Computed values

ordered Hf0.75Zr0.25C [Cmmm, orthorhombic], +3% [100] uniaxial strain
functional: PBEsol
N(E) within ~0.2 eV of EF: 0.148 states/eV per atom
E(ε) − E(0): 14.26 meV atom⁻¹
uniaxial stress (tension positive): 12.37 GPa